Simulation summary

We ran DFT-HSE06 on the H_{i}-Al_{Hf} associate in hafnium(IV) oxide (HfO2) (Pca2_1, #29) (charge +1, spin 1/2, about C1 symmetry, nucleus: O with 3 Hf at 2.08 to 2.20 Å and 1 O at 2.29 Å, 2.29 Å from the atom with the most spin) (remark: a lower, rearranged state exists; the electron may be partly the host's own) and found that its ¹⁷O A-tensor eigenvalue of smallest magnitude is 0.49 MHz, its ¹⁷O HFC principal value Aii (second largest in magnitude) is 1.59 MHz, its ¹⁷O HFC principal value Aii (greatest in magnitude) is -158 MHz and its core contribution to the ¹⁷O Fermi contact term is 45.5 MHz.